First-principles data

- aluminum nitride (AlN) (space group P63mc), ordered alloy with Y substituting for 1 of 4 Al atoms, wurtzite structure, neutral Al3YN4 cell of symmetry P3m1, Y fills whole (0001) planes, in tension along [0001], other stresses relaxed: DFT-PBEsol (remark: not checked against measurements; the cell distorts with no load, and only one orientation of that was followed; a plane has slipped, so the cell is no longer wurtzite; earlier instabilities weren't tested) relative change in ideal tensile strength (ITS) compared with the undoped material -20.2 %